Computed values

At the HSE06 level, the complex formed by O-site C and Hf-site Sr in monoclinic HfO<sub>2</sub> (lowest-energy configuration for each charge state) (remark: the pair may not be bound; the supercell may bias an open shell's anisotropy; not checked against measurements) shows a linear strain dependence of the formation energy under in-plane biaxial tension on (001), defect charge -3, Fermi level pinned at the valence band edge of -473 meV/% and a ∂E<sub>form</sub>/∂ε for [100] uniaxial loading with free lateral relaxation, tensile strain positive, charge -3, Fermi energy at the VBM of -227 meV/%.